Computed values

Task: estimate the r2SCAN ΔSCF result for a Zr atom (bonded to 7 O at 2.06 to 2.34 Å and 1 N at 2.64 Å; 2.5 Å into the amorphous ZrO2 from the electrode's outer plane) in a stack of amorphous ZrO2 between TiN(001) electrodes with 5.2 more O per nm² (remark: atoms' shifts narrowly missed their lab check; one small model of the interface; the oxide's binding energies are probably too high).
Answer: ΔBE (Zr 3d, Fermi-referenced solid minus vacuum-referenced ZrF₄ gas) -9.27 eV